crystal	space group	theory	highest spin moment of any atom [μB]
monoclinic Tl4K8Rb4SeCl15	Cm	vdW-DF-cx	0.583